Computed values

With DFT (r2SCAN), we obtain for Na2SrRu12O24 (space group I4/m) a site magnetic moment (max.) of 0.33 Bohr magnetons, a μ_0M_s of 0.09 T and a magnitude of the spin polarisation of the Fermi-level density of states of 22 %.
Calculations on HoNiO3 perovskite (space group Pnma) with DFT-PBE (remark: 4f moments left out) yield a site magnetic moment (max.) of 0.77 Bohr magnetons, a μ_0M_s of 0.22 T, a magnitude of the spin polarisation of the Fermi-level density of states of 57 % and an energy by which FM order is favored over the best competing order of 11 meV per magnetic atom.
Calculations on Fe3NiAs4 (space group P2_1/m) with DFT (r2SCAN) yield a site magnetic moment (max.) of 2.11 Bohr magnetons, a μ_0M_s of 0.00 T and a magnitude of the spin polarisation of the Fermi-level density of states of 0.0 %.
With DFT (r2SCAN), we obtain for Mg2VO4 (space group Imma) a site magnetic moment (max.) of 0.76 Bohr magnetons, a μ_0M_s of 0.00 T and an energy by which FM order is favored over the best competing order of -14.2 meV per magnetic atom.